Crystal	Symmetry	System	Method	Remark	Result
a-InGaZnO (In:Ga:Zn = 3:1:2)	-	O atom (bonded to 2 In, 1 Ga and 1 Zn; 3.10 Å from the defect) at an O vacancy (charge +2; the missing O was bonded to 1 In and 2 Zn; nearest metals Zn at 2.2 Å, In at 2.6 Å, Zn at 2.9 Å, Zn at 3.2 Å and In at 3.2 Å)	HSE06 on r2SCAN geometries	such values missed their lab check; a learned potential made the glass	quadrupole coupling C_Q of ¹⁷O -1.89 MHz
TiBr4 adsorbed on bare CoSi2(111), ending in a Si-Co-Si trilayer	-	coverage 0.91 per nm², reacted: split into TiBr3 (on Co and Si) and Br (on Co and Si), 1 Br-Ti bond opened	rev-vdW-DF2	not checked against measurements; other products may be lower	reactive adsorption energy from the gas (negative if exothermic) -1.44 eV
amorphous SiO2 with 4.1 OH/nm²	-	MoCl5 adsorbed on a full inhibitor layer of ethanol (bound by EtOH + OH* → C2H5O* + H2O; 3.4 per nm²), 1.45 nm² cell	r2SCAN+rVV10	not checked against measurements; one patch of a glass that a learned potential made; the slab has a lower form	molecular adsorption energy (negative if bound) -0.63 eV
a-InGaZnO4 obtained at a quenching rate of 3 K ps⁻¹	-	O atom (bonded to 2 In, 1 Ga and 1 Zn; 2.63 Å from the defect) at an O vacancy (charge +2; the missing O was bonded to 1 In, 1 Ga and 2 Zn; nearest metals Ga at 1.9 Å, In at 2.1 Å, Zn at 2.5 Å, Zn at 2.5 Å and In at 3.7 Å)	DFT (r2SCAN)	not checked against measurements; a learned potential made the glass; without the cell's charged background, about 0.2 eV higher per unit of positive charge; with the core hole its sign may differ	initial-state O 1s binding-energy shift (relative to its element's mean in the defect-free film) 0.58 eV; initial-state O 1s binding-energy shift (relative to the same atom without the defect) 0.50 eV
the reaction SiH3SiH2* → SiH3* + SiH2* on Si-terminated TaSi2(10-12)	-	-	r2SCAN+rVV10//rev-vdW-DF2	not checked against measurements	reaction energy (each species adsorbed separately) -0.31 eV
MoO2(NH3)* → MoO(NH2)(OH)* on the Mo/N-terminated β-Mo2N(001) surface	-	-	harmonic transition-state theory on r2SCAN+rVV10//rev-vdW-DF2	the same calculation in rev-vdW-DF2 missed its lab check on barriers	log10 of the forward rate constant in s⁻¹ (200 °C) 0.8; log10 of the forward rate constant in s⁻¹ (300 °C) 2.7; log10 of the forward rate constant in s⁻¹ (400 °C) 4.1; log10 of the backward rate constant in s⁻¹ (300 °C) 5.9
LuSi	Cmcm	(100) top surface, current along [001], single crystal with fully diffuse surfaces	r2SCAN + a Boltzmann size-effect model	not checked against measurements; its bulk resistivity comes from a calculation that missed its lab check	thin-film resistivity at 295 K (5 nm thick) 12.3 μΩ cm; thin-film resistivity at 295 K (10 nm thick) 10.7 μΩ cm; thin-film resistivity at 295 K (20 nm thick) 9.92 μΩ cm
AlN(10-10) with all Al on-top sites singly occupied by NH2 and all N on-top sites by H	-	band of the symmetric Si-C stretch of CH3 bonded to Si (mixed with the wag of NH2 bonded to Al; one mode per cell) at the reacting site after the step N-H* + SiMe3(NMe2) → N-SiMe3* + HNMe2, 0.9 nm² cell	DFT (PBEsol)	the product may have lower forms	mean length of the stretching bonds 1.884 Å
adsorbate-free Mo(110) surface	-	ordered monolayer of the carboxylic acid C19H38O2 (R-COOH → RCOO* + ½ H2, R = octadecyl), 3.58 molecules per nm², 1 per cell	r2SCAN+rVV10 on rev-vdW-DF2 geometries	not checked against measurements; a carboxylate has bent over, and binds through its carbon too	reaction energy per molecule (from the uncoated surface and the gas, negative if favourable) -4.08 eV
dissociative electron capture by gaseous InH2Cl to give InHCl + H⁻	-	-	CCSD(T)//ωB97X-D3(BJ)	not checked against measurements	thermochemical threshold energy at 0 K 2.21 eV
interstitial oxygen in a monoclinic HfO2(001) stack between TaN(001) electrodes	-	3.4 Å inside the electrode from interface 1, 7.5×10¹³ per cm²	LAK	one site in one model; unstable Bader basins	Bader charge of the O atom -1.32 e
decomposition of surface-bound CH3CCH to surface-bound CH3C and CH on aluminum-terminated Al3Ti(110)	-	-	harmonic transition-state theory on rev-vdW-DF2	this method missed its lab check on barriers	log10 of the forward rate constant in s⁻¹ (200 °C) 3.2; log10 of the forward rate constant in s⁻¹ (300 °C) 4.9; log10 of the forward rate constant in s⁻¹ (400 °C) 6.2; log10 of the backward rate constant in s⁻¹ (300 °C, per site at unit coverages) 7.2; log10 of the reaction probability per collision from the gas (300 °C) 0.0
single Ag atom adsorbed on clean GaN(10-10)	-	-	transition-state theory on HSE06//r2SCAN+rVV10 with r2SCAN+rVV10's prefactor	the same calculation in r2SCAN+rVV10 missed its lab check on barriers; the prefactor is assumed, and may be tenfold off	rate per path of hopping in the second easiest direction (25 °C) 690 s⁻¹; rate per path of hopping in the second easiest direction (100 °C) 57000 s⁻¹; rate per path of hopping in the second easiest direction (250 °C) 8.7e+06 s⁻¹; rate per path of hopping in the second easiest direction (400 °C) 1.4e+08 s⁻¹
gaseous W(OH)2	-	name: dihydroxotungsten	ωB97M-V//ωB97X-D3(BJ)	a ground state's spin is unsure	W 6s share of the orbital emptied by vertical ionization 65 %; W 5d share of the orbital emptied by vertical ionization 34 %; root-mean-square radius of the orbital emptied by vertical ionization 1.7 Å
gaseous GeBr2I	-	name: dibromoiodogermyl radical	r2SCAN-D4//ωB97X-D3(BJ)	not checked against measurements	vertical ionization energy 8.74 eV; adiabatic ionization energy 8.01 eV; adiabatic electron affinity 3.68 eV
thermal ALD cycle RhCp(CO)2/purge/N2H4/purge for Rh growth on Rh(111)	-	doses: 10 Pa for 2 s then 100 Pa for 10 s, with 5 s purges	a mean-field microkinetic model on RPBE//rev-vdW-DF2 (worse than guessing on published processes)	this model missed its lab check; the model has no sink for the precursor's carbon, so any that stays limits growth	lowest temperature of the ALD window (scanned from 50 to 400 °C) 375 °C